[PBE+D3(BJ)] Cd2SnBr6, sheet, on the lattice of Mg2SnBr6: EA = 3.85 eV
[DFT (PBE)] Al4Sr (I4/mmm), ε_[001] = -3%, uniaxial: average Poisson strain = 0.896 %
[DFT-LDA] ordered In0.75Ga0.25Sb (P-43m): E_f = -0.11 eV atom⁻¹
[EAM (force field)] MoAl2 (Fm-3m): c11 = 24.64 GPa, c12 = 54.00 GPa, c44 = -29.84 GPa
[PBE+D3(BJ)] P (Cmce): lowest optical-branch frequency at the BZ center (negative for an imaginary mode) = 90.24 cm⁻¹
[DFT (PBE)] MnCrO3 (R3): crystallographic density Dx = 5.205 g/cc, nearest-neighbor distance averaged over all atoms = 1.954 Å, lattice parameter a = 5.026 Å, unit-cell edge length c = 13.56 Å, average of the 6 shortest interatomic distances from the Mn site = 2.027 Å
[HSE06 hybrid DFT] TiAlSnLaO6 (F-43m), ε_[001] = -1.2%, uniaxial: calculated Eg = 2.97 eV
[GFN1-xTB (tight binding)] ordered In0.6Ga0.4As (I-4m2), under biaxial strain of -0.5% in the (100) plane: mean atomic volume = 25.6 Å³ per atom
[r2SCAN meta-GGA] K2TeOF4 (Cmcm), at 4.5 GPa: longest Te bond length in the first coordination shell = 1.787 Å, dilatation ΔV/V = -11.94 %
[DFT (PBEsol)] TiVO4 (P-421m), -1% uniaxial strain along [001]: magnetization M = 0.17 Bohr magnetons per atom
[RPBE] GeSiC (Imm2), under biaxial strain of -1% in the (001) plane: calculated Eg = 0.00 eV
[DFT (PBEsol)] NbMnSi2 (P2_1), ε_[010] = -0.8%, uniaxial: mean atomic volume = 13.6 Å³ per atom
[DFT (PBE)] VHfS4, 2D sheet: workfunction = 5.89 eV
[PBE+U] NiMnCuF6 (P4_2nm): max. atomic spin moment ms = 4.600 μB
[PBEsol+SOC] rock-salt AgF (Fm-3m) (remark: doubtful): D(E) averaged from about 0.2 eV below to about 0.2 eV above EF = 0.236 states/eV per atom
[DFT (PBE)] KNO3 (Pmmn), P21/c starting geometry (remark: doubtful: it includes the strain energy of another functional's geometry): ΔE relative to Pnma = 36.53 meV per atom